a free-standing (001) film of 6 cation layers cut from tetragonal (P42/nmc) ZrO2 (indexed on a 3.6 × 3.6 × 5.2 Å cell, with 2 NH3 taken up on each face per 26 Å² cell) was studied in one-shot HSE06 on r²SCAN+rVV10 orbitals and geometries (remark: not checked against measurements; it may have no barrier to the lower form; sensitive to the arrangement of H; only metastable), where its change in ionisation energy from the bare film (from the bulk band edge, mean of both faces) equals -3.62 eV.

Within one-shot HSE06 on r²SCAN+rVV10 orbitals and geometries, a free-standing (111) slab of polar orthorhombic (Pca21) Hf$_{0.5}$Zr$_{0.5}$O$_{2}$ with 5 cation layers (polar axis c, Hf and Zr in alternate planes, at +1.5% biaxial strain, with 1 × (OH⁻ added on the positive face and H⁺ added on the negative face) per 47 Å² cell) (remark: not checked against measurements; sensitive to the arrangement of H) is found to have a change in ionisation energy from the bare film (from the bulk band edge, mean of both faces) of -0.63 eV.

a free-standing (110) film of 6 cation layers cut from tetragonal (P42/nmc) HfO2 (indexed on a 3.6 × 3.6 × 5.2 Å cell, with 4 H2O taken up on each face per 26 Å² cell) was studied in r²SCAN+rVV10 (remark: not checked against measurements; some molecules are loosely bound and turn easily; the bare film was held to its symmetry; sensitive to the arrangement of H), where its change in ionisation energy from the bare film (from the bulk band edge, mean of both faces) equals -1.69 eV.